Computed values

formula & symmetry & theory & remark & result \\
\hline
AcCuTeO6 & P312 & r2SCAN shifted to the HSE06 gap & - & photon energy at which the direct absorption coefficient reaches 1 μm⁻¹ 2.94 eV; calculated absorption onset relative to the band gap 0.08 eV; photon energy at which the direct absorption coefficient reaches 10 μm⁻¹ 3.10 eV; direct-transition absorption coefficient α(589 nm) 0.00 per μm; maximum theoretical PV efficiency for a 0.5-micrometer-thick absorber (direct absorption only) 4.8 % \\
Y6Mg5Ga & Cmmm & r2SCAN & metallic, and in good metals electrons carry most of the heat & Pugh ratio (K/G) 1.61; longitudinal acoustic velocity 4.80 km s⁻¹; shear wave velocity 2.80 km s⁻¹; average acoustic velocity 3.10 km s⁻¹; T_Debye 309 K; minimum lattice contribution to the thermal conductivity 0.65 W/mK \\